Computed values

* tetragonal BaCuFP in P4/nmm, tetragonal: HSE06 hybrid DFT calculated bandgap 0.00 eV
* orthorhombic O4PbSr3 in Amm2, orthorhombic, +4.5% (100) biaxial strain: HISS calculated bandgap 3.19 eV
* tetragonal BaFMgN in P4/nmm, tetragonal: WC calculated bandgap 2.39 eV
* orthorhombic Hf2N3Ru in Immm, orthorhombic, with the lattice vectors of Hf2NbN3: HLE17 calculated bandgap 0.00 eV
* trigonal C2Ta2WZr in P3m1, trigonal: GGA-PBEsol calculated bandgap 0.00 eV
* SiTe2 in I-42d, +0.8% uniaxial strain along [001]: HSE06 hybrid DFT calculated bandgap 1.75 eV
* tetragonal SiSrZn in I41md, tetragonal: HSE06 hybrid DFT calculated bandgap 0.00 eV
* MoSi2-type Ni2Ta: SOGGA calculated bandgap 0.00 eV